At the r²SCAN level, LaCu5 (F-43m) shows a plasma energy of 3.78 eV, a r.m.s. Fermi speed of 4.65 ×10⁵ m/s and a product of electrical resistivity ρ and carrier mean free path λ of 17.2 ×10⁻¹⁶ Ω m².
According to r²SCAN, Ba2Cu3 (#166) has a plasma energy of 3.38 eV, a r.m.s. Fermi speed of 4.99 ×10⁵ m/s, a product of electrical resistivity ρ and carrier mean free path λ of 22.4 ×10⁻¹⁶ Ω m², a minimum plasma frequency of 3.29 eV, a largest intraband plasma frequency of 3.56 eV and a resistivity × MFP along the best axis of 20.5 ×10⁻¹⁶ Ω m².
At the r²SCAN level, CaLa12In3 (P4/mmm) shows a plasma energy of 2.53 eV, a r.m.s. Fermi speed of 2.59 ×10⁵ m/s, a product of electrical resistivity ρ and carrier mean free path λ of 22.4 ×10⁻¹⁶ Ω m², a minimum plasma frequency of 1.87 eV, a largest intraband plasma frequency of 2.80 eV and a resistivity × MFP along the best axis of 18.9 ×10⁻¹⁶ Ω m².
At the r²SCAN level, Au4Sn3Bi (#65) shows a plasma energy of 8.50 eV, a r.m.s. Fermi speed of 12.1 ×10⁵ m/s, a product of electrical resistivity ρ and carrier mean free path λ of 8.69 ×10⁻¹⁶ Ω m², a minimum plasma frequency of 8.38 eV, a largest intraband plasma frequency of 8.60 eV and a resistivity × MFP along the best axis of 8.34 ×10⁻¹⁶ Ω m².
At the r²SCAN level, La3In3Al (#12) shows a plasma energy of 1.63 eV, a r.m.s. Fermi speed of 2.44 ×10⁵ m/s, a product of electrical resistivity ρ and carrier mean free path λ of 49.7 ×10⁻¹⁶ Ω m², a minimum plasma frequency of 1.40 eV, a largest intraband plasma frequency of 1.82 eV and a resistivity × MFP along the best axis of 42.1 ×10⁻¹⁶ Ω m².
At the r²SCAN level, TiTaInC (#187) shows a plasma energy of 3.10 eV, a r.m.s. Fermi speed of 3.97 ×10⁵ m/s, a product of electrical resistivity ρ and carrier mean free path λ of 22.7 ×10⁻¹⁶ Ω m², a minimum plasma frequency of 2.40 eV, a largest intraband plasma frequency of 3.39 eV and a resistivity × MFP along the best axis of 20.2 ×10⁻¹⁶ Ω m².
According to r²SCAN, Ba5SrAg3 (#12) has a plasma energy of 1.86 eV, a r.m.s. Fermi speed of 2.48 ×10⁵ m/s, a product of electrical resistivity ρ and carrier mean free path λ of 39.0 ×10⁻¹⁶ Ω m², a minimum plasma frequency of 1.76 eV, a largest intraband plasma frequency of 2.01 eV and a resistivity × MFP along the best axis of 37.5 ×10⁻¹⁶ Ω m².
According to r²SCAN, AgGaAl2 (R-3m) has a plasma energy of 9.07 eV, a r.m.s. Fermi speed of 13.2 ×10⁵ m/s, a product of electrical resistivity ρ and carrier mean free path λ of 8.32 ×10⁻¹⁶ Ω m², a minimum plasma frequency of 7.40 eV, a largest intraband plasma frequency of 9.79 eV and a resistivity × MFP along the best axis of 7.34 ×10⁻¹⁶ Ω m².
According to r²SCAN, Y2Rh2Zn (#71) has a plasma energy of 4.24 eV, a r.m.s. Fermi speed of 5.27 ×10⁵ m/s, a product of electrical resistivity ρ and carrier mean free path λ of 15.1 ×10⁻¹⁶ Ω m², a minimum plasma frequency of 3.62 eV, a largest intraband plasma frequency of 5.22 eV and a resistivity × MFP along the best axis of 10.2 ×10⁻¹⁶ Ω m².
According to r²SCAN, Sc3GeC (Pm-3m) has a plasma energy of 3.11 eV, a r.m.s. Fermi speed of 3.70 ×10⁵ m/s and a product of electrical resistivity ρ and carrier mean free path λ of 19.2 ×10⁻¹⁶ Ω m².
At the r²SCAN level, YZnGe (#187) shows a plasma energy of 4.36 eV, a r.m.s. Fermi speed of 6.13 ×10⁵ m/s, a product of electrical resistivity ρ and carrier mean free path λ of 16.4 ×10⁻¹⁶ Ω m², a minimum plasma frequency of 3.93 eV, a largest intraband plasma frequency of 4.56 eV and a resistivity × MFP along the best axis of 15.6 ×10⁻¹⁶ Ω m².
At the r²SCAN level, CoIr3 (#187) shows a plasma energy of 5.99 eV, a r.m.s. Fermi speed of 4.62 ×10⁵ m/s, a product of electrical resistivity ρ and carrier mean free path λ of 7.25 ×10⁻¹⁶ Ω m², a minimum plasma frequency of 3.34 eV, a largest intraband plasma frequency of 6.95 eV and a resistivity × MFP along the best axis of 5.63 ×10⁻¹⁶ Ω m².
At the r²SCAN level, YbIn3 (Pm-3m) shows a plasma energy of 5.51 eV, a r.m.s. Fermi speed of 8.65 ×10⁵ m/s and a product of electrical resistivity ρ and carrier mean free path λ of 14.2 ×10⁻¹⁶ Ω m².
At the r²SCAN+rVV10 level, VSeS (#166) shows a plasma energy of 1.42 eV, a r.m.s. Fermi speed of 2.18 ×10⁵ m/s, a product of electrical resistivity ρ and carrier mean free path λ of 83.5 ×10⁻¹⁶ Ω m², a minimum plasma frequency of 0.28 eV, a largest intraband plasma frequency of 1.72 eV and a resistivity × MFP along the best axis of 58.2 ×10⁻¹⁶ Ω m².
According to r²SCAN, IrZn4 (#229) has a plasma energy of 4.37 eV, a r.m.s. Fermi speed of 5.27 ×10⁵ m/s and a product of electrical resistivity ρ and carrier mean free path λ of 14.2 ×10⁻¹⁶ Ω m².
At the r²SCAN level, Hf2MoAl (#123) shows a plasma energy of 4.29 eV, a r.m.s. Fermi speed of 5.07 ×10⁵ m/s, a product of electrical resistivity ρ and carrier mean free path λ of 14.0 ×10⁻¹⁶ Ω m², a minimum plasma frequency of 3.45 eV, a largest intraband plasma frequency of 4.65 eV and a resistivity × MFP along the best axis of 11.9 ×10⁻¹⁶ Ω m².